Calculated properties

compound & theory & result \\
\hline
NC-functionalized silicon face of +1%-strained 3C-SiC(111) & VASP (HSE06) & ionisation potential 10.7 eV; electron affinity energy 8.48 eV \\
Si(111) surface strained by −1.7% with CH$_3$ groups, H atoms and I atoms each occupying one third of the sites & VASP (HSE06) & ionisation potential 4.93 eV; electron affinity energy 3.93 eV \\
⅔ CN + ⅓ As on the Si face of 3C-SiC(111) at −0.5% strain & hybrid DFT (HSE06) & ionisation potential 10.3 eV; electron affinity energy 8.10 eV \\
(111) face of diamond strained by −2% with two-thirds of its sites occupied by nitrogen and one-third by chlorine & hybrid DFT (HSE06) & ionisation potential 7.13 eV; electron affinity energy 1.79 eV \\
⅓ H + ⅓ OLi + ⅓ SiH3 on the Si face of 3C-SiC(111) at −0.5% strain & our DFT code (r²SCAN) & ionisation potential 4.47 eV \\
⅔ H + ⅓ Br on Si(111) at +1% strain & our DFT code (r²SCAN) & ionisation potential 5.25 eV; electron affinity energy 4.56 eV \\
Si-face 3C-SiC(111) terminated with 2/3 ML CN and 1/3 ML Cl & our DFT code (r²SCAN) & ionisation potential 9.85 eV; electron affinity energy 8.14 eV \\
⅔ CN + ⅓ P on the C face of 3C-SiC(111) at −2.3% strain & our DFT code (r²SCAN) & ionisation potential 10.3 eV; electron affinity energy 8.77 eV \\
Si-face 3C-SiC(111) with a 1:1:1 mixed As/CCH/H termination at −3% strain & hybrid DFT (HSE06) & ionisation potential 4.82 eV \\